With r2SCAN+D3(BJ), we obtain for PdS$_{2}$Br$_{6}$ (P-1, #2) a density of 4.181 g/cm³, a mean distance to the nearest neighbour of 2.278 Å, a lattice constant a of 4.374 Å, a lattice constant b of 7.202 Å, a lattice constant c of 8.632 Å and a mean distance from the S site to its 3 nearest neighbours of 2.243 Å.
Calculations on a freestanding sheet of ordered In$_{0.5}$Ga$_{0.5}$S$_{0.5}$Se$_{0.5}$ (under an in-plane biaxial strain of -0.75%) with r²SCAN yield an electron effective mass of 0.31 electron masses.